Calculations on Au on Zr's site in monoclinic ZrO2 (space group P21/c) (charge +1, atom: Au with 6 O at 1.97 to 2.10 Å, part of the defect) with r²SCAN ΔSCF (remark: such values missed their lab check, which had only other elements; the frozen core may make Au's shifts too large) yield an initial-state component of the Au 4f XPS chemical shift, referenced to gold substituting for zirconium in the -3 charge state of 5.88 eV.